First-principles data

* tetragonal ScTbGe (space group I4/mmm), (001) slab, film 7.7 angstroms in thickness: PBEsol average nearest-neighbor distance 2.936 Å, distance between the top and bottom atomic planes of the slab 5.306 Å, shortest interatomic distance 2.887 Å
* tetragonal V₂WO₆ (space group P4₂/mnm), (001) slab, film 12.9 angstroms in thickness: HSE06 net spin moment 0.4 μB per atom